Calculated properties

Task: estimate the HSE06 result for L12 InNi<sub>3</sub>.
Answer: DOS near E<sub>F</sub> (about ±0.2 eV) 0.293 states/eV per atom and near-E<sub>F</sub> spin polarization 1.05 %

Q: What does r2SCAN give for AlCuNi(001) surface [Cmcm] (7.6 Å thick film)?
A: The DOS near E<sub>F</sub> (about ±0.2 eV) is 0.428 states/eV per atom.

Q: What does BEEF-vdW give for GeHfMo(001) surface [Pnma] (8.3 Å thick film)?
A: The DOS near E<sub>F</sub> (about ±0.2 eV) is 0.620 states/eV per atom.

Task: estimate the HISS result for Co<sub>2</sub>Ir(11-20) surface [P-6m2] (6.5 Å thick film) (remark: not the ground state).
Answer: DOS near E<sub>F</sub> (about ±0.2 eV) 0.193 states/eV per atom

Task: estimate the HSE12 result for NiPtZn<sub>3</sub>(110) surface [C2/c] (8.2 Å thick film).
Answer: DOS near E<sub>F</sub> (about ±0.2 eV) 0.225 states/eV per atom

Task: estimate the HSE06 result for Ba<sub>2</sub>Ca<sub>3</sub>Sr<sub>2</sub> [P-1].
Answer: DOS near E<sub>F</sub> (about ±0.2 eV) 1.054 states/eV per atom

Q: What does r²SCAN-L give for AgIn [P6/mmm]?
A: The DOS near E<sub>F</sub> (about ±0.2 eV) is 0.386 states/eV per atom.

Q: What does PBEsol give for GaIn<sub>2</sub>Sr<sub>4</sub>(10-11) surface [R-3m] (9.5 Å thick film)?
A: The DOS near E<sub>F</sub> (about ±0.2 eV) is 1.180 states/eV per atom.

Q: What does mBEEF give for In<sub>5</sub>Ni<sub>2</sub>Zr(100) surface [I4/mmm] (10.8 Å thick film)?
A: The DOS near E<sub>F</sub> (about ±0.2 eV) is 0.532 states/eV per atom.

Task: estimate the r2SCAN result for CCaNNi(100) surface [P4/nmm] (10.3 Å thick film).
Answer: DOS near E<sub>F</sub> (about ±0.2 eV) 0.419 states/eV per atom

Task: estimate the r2SCAN result for AlFeMnNb [F-43m].
Answer: DOS near E<sub>F</sub> (about ±0.2 eV) 0.789 states/eV per atom, average v<sub>F</sub> 2.574 10⁵ m/s, near-E<sub>F</sub> spin polarization -10.25 % and largest local spin magnetic moment μ<sub>spin</sub> 2.930 μ_B

Q: What does r2SCAN give for CoSSe(001) surface [P2<sub>1</sub>3] (11.1 Å thick film)?
A: The DOS near E<sub>F</sub> (about ±0.2 eV) is 0.596 states/eV per atom.

Q: What does r²SCAN+SOC give for Ga<sub>2</sub>Pt<sub>4</sub>Sr(001) surface [P4<sub>2</sub>/mnm] (10.0 Å thick film) (remark: doubtful)?
A: The DOS near E<sub>F</sub> (about ±0.2 eV) is 0.369 states/eV per atom.

Task: estimate the HSE06 result for Ge<sub>3</sub>HfLa(11-20) surface [P6<sub>3</sub>/mmc] (9.6 Å thick film).
Answer: DOS near E<sub>F</sub> (about ±0.2 eV) 0.267 states/eV per atom

Q: What does HSE12s+SOC give for the (001) surface of TaNb2Mo3 [Pmma] (9.6 Å film)?
A: The DOS near E<sub>F</sub> (about ±0.2 eV) is 0.859 states/eV per atom.

Q: What does LDA give for Al<sub>7</sub>Ca<sub>3</sub>Mg<sub>2</sub>(100) surface [C2/m] (4.6 Å thick film) (remark: doubtful)?
A: The DOS near E<sub>F</sub> (about ±0.2 eV) is 0.550 states/eV per atom.

Q: What does LDA give for HfCoSi2 [Cmcm]?
A: The DOS near E<sub>F</sub> (about ±0.2 eV) is 0.400 states/eV per atom.

Task: estimate the r²SCAN+SOC result for Mo<sub>3</sub>NbW [I4mm].
Answer: DOS near E<sub>F</sub> (about ±0.2 eV) 0.419 states/eV per atom

Q: What does PBEsol give for the (11-20) surface of IrCo3Ni [R3m] (7.7 Å film)?
A: The DOS near E<sub>F</sub> (about ±0.2 eV) is 1.293 states/eV per atom, the near-E<sub>F</sub> spin polarization is -41.54 % and the largest local spin magnetic moment μ<sub>spin</sub> is 1.925 μ_B.

Task: estimate the HISS result for AgAl<sub>4</sub>Cu(11-20) surface [P3m1] (7.1 Å thick film) (remark: doubtful).
Answer: DOS near E<sub>F</sub> (about ±0.2 eV) 0.271 states/eV per atom

Q: What does HSE06+D3(BJ) give for a sheet of Mo2ReS5Te [Cm] (2 layers)?
A: The DOS near E<sub>F</sub> (about ±0.2 eV) is 0.264 states/eV per atom.

Task: estimate the GAM result for a (100) surface slab of CV<sub>3</sub> (slab thickness of about 8 Å).
Answer: DOS near E<sub>F</sub> (about ±0.2 eV) 0.810 states/eV per atom, near-E<sub>F</sub> spin polarization -9.09 % and largest local spin magnetic moment μ<sub>spin</sub> 1.346 μ_B

Task: estimate the r²SCAN+SOC result for GeRh<sub>2</sub>(100) surface [Pnma] (10.8 Å thick film).
Answer: DOS near E<sub>F</sub> (about ±0.2 eV) 0.816 states/eV per atom

Q: What does HSE06 give for AuBaPd<sub>2</sub>(10-10) surface [R-3m] (4.0 Å thick film)?
A: The DOS near E<sub>F</sub> (about ±0.2 eV) is 0.330 states/eV per atom.